Computed values

r²SCAN-L predicts that tetragonal intermetallic RuCo2Al3 (space group P4/mmm) has a density of electronic states g(E) within roughly 0.2 eV on either side of the Fermi level of 0.376 states/eV per atom.

PBEsol gives a thin (010)-oriented layer of CN (approx. thickness 11 Å, Ge instead of the outermost C) a theoretical E_g of 0.00 eV.

PBEsol predicts that a neutral magnesium monovacancy (VMg) in rhombohedral magnesium nickel boride (Mg2Ni3B) (space group R-3m) (relative to the pure elements, supercell of 24 atoms) has a defect formation enthalpy ΔH_f of 1.74 eV.

DD-RSH-CAM predicts that a zirconium-for-tantalum substitution (ZrTa) in hexagonal barium tantalum oxide (Ba4Ta2O9) (space group P6_3/m) (1 out of 4) has a theoretical HOMO-LUMO energy gap ΔE_HL of 3.859 eV, a cell spin magnetic moment of 1 μ_B and a max. atomic spin moment m_s of 0.610 μ_B.

PBEsol predicts that tetragonal tantalum niobium germanide (TaNb4Ge3) (space group I4/mcm) has a single-crystal elastic constant C33 of 334.1 GPa, a single-crystal elastic constant C44 of 83.91 GPa, a Voigt-Reuss-Hill Poisson ratio ν_VRH of 0.271, a polycrystalline longitudinal elastic wave velocity v_l of 5.884 km/s, a polycrystalline shear wave velocity of 3.296 km/s and an elastic Debye temperature θ_D of 430.4 K.

PBEsol predicts that Re substituting for Nb in fergusonite LaNbO4 (space group C2/c) (1 in 4) (remark: doubtful: the result may have an error that comes from the set-up or the analysis) has a max. atomic spin moment m_s of 0.894 μ_B.

r²SCAN gives a neutral neptunium monovacancy (VNp) in tetragonal NpCuPO (space group P4/nmm) (calculated in a cell of 32 atoms) a density of electronic states g(E) within roughly 0.4 eV on either side of the Fermi level of 0.462 states/eV per atom, a spin polarisation in the vicinity of the Fermi level of 54.37 %, a cell spin magnetic moment of 18.81 μ_B and a max. atomic spin moment m_s of 3.020 μ_B.

HSE06 gives a neutral manganese monovacancy (VMn) in a sheet of MnTeMoO6 (calculated in a cell of 36 atoms) (remark: doubtful) a conduction band minimum below the vacuum level of 5.50 eV.

HSE06 predicts that B2 ScZn has a density of electronic states g(E) within roughly 0.4 eV on either side of the Fermi level of 0.571 states/eV per atom.

r²SCAN+D3(BJ) predicts that orthorhombic cesium copper silver oxide (Cs2CuAgO2) (space group Fmmm) has a mixing enthalpy with respect to I4/mmm CsAgO and I4/mmm CsCuO of -7.240 meV per atom.

PBEsol gives tetragonal scandium titanium tin oxide (Sc2Ti2Sn2O) (space group I4/mmm) a lowest zone-center optical phonon frequency (negative if imaginary) of 83.64 cm⁻¹.

r²SCAN predicts that a neutral Se-on-S antisite in Sc4PSe2S (space group P2/m) (32-atom cell) has a density of electronic states g(E) within roughly 0.4 eV on either side of the Fermi level of 0.452 states/eV per atom.

r²SCAN+D3(BJ) gives a neutral Zn vacancy in MgCdZnO3 (space group P-4m2) (48-atom cell, from the pure elements) a defect formation enthalpy ΔH_f of 6.34 eV.

r²SCAN predicts that the (010) surface of triclinic barium iridium oxide (BaIrO5) (space group P-1) (d_slab = 11.6 Å) has an average nearest-neighbor distance of 1.954 Å, a slab thickness between the outermost nuclei of 10.82 Å and a min. internuclear distance of 1.772 Å.

HSE06 gives a neutral strontium monovacancy (VSr) (7-fold site) in triclinic strontium indium phosphide (Sr8In2P) (space group P-1) (relative to the pure elements, supercell of 33 atoms) (remark: doubtful: it includes the strain energy of another functional's geometry) a defect formation enthalpy ΔH_f of 1.61 eV.

PET-OMAD-S (machine-learned potential) gives triclinic ordered Hf0.25Zr0.75Se2 (space group P1) a mixing enthalpy with respect to Pca21 ZrSe2 and Pca21 HfSe2 of -0.103 meV per atom.

PBEsol gives a two-dimensional crystal of ordered PbS0.5Te0.5 (remark: doubtful: it relaxed to a cell whose proportions differ from the given one's by over 8%) an electron band mass of 0.18 m0.

PBEsol predicts that rhombohedral titanium gallium carbide (Ti2GaC) (space group R3m) has a volume per atom of 13.4 Å³ per atom.

vdW-DF3-opt2 predicts that the (10-10) surface of hexagonal scandium rhodium aluminum silicide (Sc3RhAl3Si2) (space group P-62m) (d_slab = 17.1 Å) (remark: doubtful: it includes the strain energy of another functional's geometry) has a surface formation energy of 1.69 J m⁻².

PBEsol predicts that a neutral cobalt-on-nickel antisite defect (CoNi) in orthorhombic rubidium cobalt nickel sulfide (Rb2CoNi2S4) (space group Fmmm) (relative to the pure elements, supercell of 36 atoms) has a defect formation enthalpy ΔH_f of 0.07 eV.

r²SCAN predicts that W substituting for Ge in pyrite-type GeN2 (space group Pa-3) (1 in 8) has a lattice constant a of 4.729 Å, an average distance from the impurity site to the 6 nearest atoms of 2.076 Å and a volume change per atom of 3.290 %.

PBEsol predicts that hexagonal intermetallic Au7Cu2 (space group P-62m) has a lowest zone-center optical phonon frequency (negative if imaginary) of 23.58 cm⁻¹.

r²SCAN+D4 predicts that the (110) surface of La2Si2O7 (space group C2/m) (17.0 Å film) has a conduction band minimum below the vacuum level of 1.02 eV.

SCAN+rVV10 gives monoclinic niobium tungsten selenide (Nb4WSe10) (space group Cm) a density of electronic states g(E) within roughly 0.4 eV on either side of the Fermi level of 0.589 states/eV per atom.

r²SCAN gives orthorhombic GaAlBP3 (space group Imm2) a volume per atom of 17.3 Å³ per atom.

HSE06 predicts that Ta2CoAl3 (space group R-3m) has a density of electronic states g(E) within roughly 0.4 eV on either side of the Fermi level of 0.508 states/eV per atom.

LDA gives a thin (010)-oriented layer of intermetallic Ti2Al (with a thickness of about 9 Å) a density of electronic states g(E) within roughly 0.2 eV on either side of the Fermi level of 1.262 states/eV per atom.

optB88-vdW gives a strontium-for-sodium substitution (SrNa) in hexagonal sodium calcium indium phosphide (Na3Ca3InP4) (space group P6_3mc) (1 out of 12) (remark: doubtful: it includes the strain energy of another functional's geometry) a ΔE_sub of -0.22 eV.

r²SCAN predicts that the rhombohedral intermetallic Sr2PtAl(11-20) surface (space group R3m) (d_slab = 10.8 Å) has an average nearest-neighbor distance of 2.788 Å, a slab thickness between the outermost nuclei of 8.805 Å and a min. internuclear distance of 2.400 Å.

PBEsol gives trigonal lanthanum oxide (La3O8) (space group P-31m) a crystallographic density D_x of 4.935 g/cm³, an average nearest-neighbor distance of 2.342 Å, a lattice constant a of 6.694 Å, a c-axis length of 4.723 Å and an average bond length from La to its 6 closest atoms of 2.395 Å.

r²SCAN gives orthorhombic intermetallic LaRhAl2 (space group Cmcm) a volume per atom of 20.7 Å³ per atom.

PBEsol predicts that a neutral Ni vacancy (site 3 of 3) in IrCo6Ni5 (space group Cmmm) (36-atom cell, from the pure elements) has a defect formation enthalpy ΔH_f of 2.04 eV.